Computed values

Cd4Zn2SeTe5 (space group No. 156), biaxial ε_∥ = +1.5%, (0001) plane by r2SCAN meta-GGA → E_strained − E_unstrained 3.494 meV/atom, mean in-plane stress σ_∥ (positive = tensile) 1.152 GPa
BiSnInPd3 (space group No. 146) by MACE-MPA-0 (machine-learned potential) → E_f -0.34 eV per atom
CuYSrSe3 (space group No. 63) by DD-r2SCANH → computed energy gap 2.28 eV
Al5ScN6 (space group No. 115) by DFT (PBEsol) → lowest optical phonon frequency at Γ (imaginary shown as negative) 122.8 1/cm, orientation-averaged phonon thermal conductivity at 300 K 98.71 W/(m K), phonon thermal conductivity κ_ph in the plane normal to c at 300 K 127.1 W/(m K), lattice thermal conductivity parallel to c (300 K) 42.00 W/(m K), isotopically pure lattice thermal conductivity κ_pure at 300 K, averaged over x, y and z 98.80 W/(m K), average high-frequency dielectric constant 5.121
LiO4Cl (space group No. 121) by DFT-LDA (remark: doubtful) → directional harmonic mean hole mass ⟨1/m_h*⟩⁻¹ 4.357 m₀
Ru2Ni (space group P-3m1), +2.4% biaxial strain in the (0001) plane, other dimensions held by HISS → DOS near E_F (about ±0.2 eV) 0.913 states/eV per atom, mean carrier speed at the Fermi energy 5.238 10⁵ m/s
InCd2SbO6 (space group No. 146) by SCAN → m_e* 0.18 m₀
ZnMg2S3 (space group No. 9), cell parameters taken from Mg2ZnSe3 by ωB97X → computed minimum direct energy gap 7.862 eV
Cr3N2 (space group No. 166), [1-100] axis strained uniaxially by -2.4% by SCAN+rVV10 → DOS near E_F (about ±0.2 eV) 0.691 states/eV per atom, E_strained − E_unstrained 7.612 meV/atom, longitudinal stress in uniaxial tension (+) or compression (−) -11.99 GPa
SnCdMgS3 (space group No. 156) by DFT (PBEsol) → compression modulus 74 GPa
SnZnPbS3 (space group No. 156), cell parameters taken from PbCdSnS3 by HSE06 hybrid DFT → computed energy gap 0.72 eV
Ga2Cu2ScCa (space group No. 164) by SevenNet-0 (machine-learned potential) (remark: without LO-TO splitting) → maximum zone-center phonon frequency (no LO-TO splitting) 197 1/cm
MgAu2SiSe2Te2 (space group No. 5), cell parameters taken from Au2CdSiSe2Te2 by DFT (PBEsol) → lowest optical phonon frequency at Γ (imaginary shown as negative) 26.22 1/cm
Cu3AgNi (space group No. 44), biaxial ε_∥ = +1.5%, (001) plane by r2SCAN meta-GGA → computed energy gap 0.00 eV
Al2CdSeTe3 (space group No. 1) by HSE06 hybrid DFT → V/N 31.3 Å3/atom
Au2LiSi (space group No. 225) by DFT (PBEsol) → c44 52.31 GPa, polarization-averaged intraband plasma energy 6.741 eV, direction-averaged ρλ 10.92 10⁻¹⁶ Ω m², Poisson's ratio (Hill) 0.385